{"formula": "C10H8N2S2", "sg": "P2_1/c", "case": "at p = 6 GPa", "xc": "HSE06+D3", "me* [mₑ]": 0.90}